First-principles data

A sheet of NbFeSe₂ (P2₁/c, no. 14) (1 layer) was studied in HSE06+D3(BJ) (remark: doubtful: it includes the strain energy of another functional's geometry), where its energy of formation equals -0.48 eV per atom.

The (1 1 0) surface plane of TiMoGe₄ (F222, no. 22) (6.4 Å film) was studied in HSE06 (remark: doubtful: it includes the strain energy of another functional's geometry), where its surface energy equals 1.28 J/m².

Within PBEsol, Ga3Al2PAs4 (Cm) is found to have an energy of formation of -0.38 eV per atom.

Within MACE-MPA-0 (machine-learned potential), CdHgSiSe4 (I-4) is found to have a volume of 27.8 Å³ per atom.

CaPdIn₂ (Cmcm, no. 63) was studied in LDA (VWN), where its density of states within about 0.2 eV of the Fermi level equals 0.419 states/eV per atom.

Within LDA, a sheet of CaSb₂F₁₂ (C2, no. 5) (2 layers) is found to have a mean electron mass of 0.90 electron masses.

The (100) surface of Ba2As (I4/mmm) (9.8 Å film) was studied in HSEsol (remark: doubtful: it includes the strain energy of another functional's geometry), where its surface energy equals 0.30 J/m².

Within MACE-MPA-0 (machine-learned potential), MgSc2O (R3m) (remark: without LO-TO splitting) is found to have a top optical phonon of 364 cm⁻¹.

Within r2SCAN, the (1 0 1) surface plane of Zn₂SiO₄ (I4̄2m, no. 121) (12.1 Å film) is found to have an electron affinity of 4.00 eV.

The (0 0 1) surface plane of Rh₂B (Pnnm, no. 58) (7.9 Å film) was studied in HSE06, where its work function equals 5.08 eV.

Ta3NbRu2 (Amm2) was studied in HSE06, where its energy of formation equals -0.41 eV per atom.

The (1 1 0) surface plane of VAu₈ (I4/mmm, no. 139) (18.5 Å film) was studied in PBEsol (remark: not the ground state), where its net moment equals 0.32 μB per atom.

Cs₂Se (Fdd2, no. 43) was studied in PBEsol, where its theoretical smallest direct gap equals 2.212 eV.

Th2Pd2In (P4/mbm) was studied in PBEsol, where its energy of formation equals -0.79 eV per atom.

Cd₂HgSe₃ (I4̄m2, no. 119) was studied in r2SCAN, where its lattice constant a equals 4.356 Å and its lattice constant c equals 18.44 Å.

Within PBEsol+DMFT, Mg₆NiO₈ (Fm3̄m, no. 225) is found to have a largest lasting moment of a d shell in the paramagnet of 0.035 μB and a largest instantaneous moment of a d shell of 1.166 μB.

Within r2SCAN, ZnCrPO₅ (P1̄, no. 2) is found to have a largest spin moment on one atom of 2.471 μB.

Within PBEsol+DMFT, V substituting for Ti in TiCu5 (F-43m) (1 in 4) is found to have a largest lasting moment of a d shell in the paramagnet of 2.771 μB and a largest instantaneous moment of a d shell of 3.132 μB.

Cr_Cu (2-fold site) in Cu₄O₃ (I4₁/amd, no. 141) (1 in 16) was studied in HSE06 (remark: doubtful: it includes the strain energy of another functional's geometry), where its substitution energy equals -0.33 eV.

Within BEEF-vdW, Se_Te (site 3 of 3) in Mo₂V₂S₅Te₃ (Cm, no. 8) (1 in 6) is found to have a density of states within about 0.4 eV of the Fermi level of 0.565 states/eV per atom.

antiperovskite Sr3SnO (Pm-3m) was studied in LDA, where its bulk modulus equals 56 GPa.

The (101̄0) surface plane of AuBi (P6₃/mmc, no. 194) (11.9 Å film) was studied in HSEsol, where its theoretical band gap equals 0.00 eV.

Within TASK, HfGeO4 (P4/nbm) (remark: doubtful) is found to have a hole mass (harmonic mean over directions) of 2.138 m_e.

Within HSE06, the (11-20) surface of YAgSe2 (P-3m1) (4.0 Å film) is found to have an electron affinity of 3.58 eV.